First-principles data

HSE06 gives the Ge₂C(110) surface (I4₁/amd) (3.7 Å thick) a calculated band gap Eg of 0.00 eV.
HSE06 predicts that Ti₄Al₅ (I4/mmm) has a calculated band gap Eg of 0.00 eV.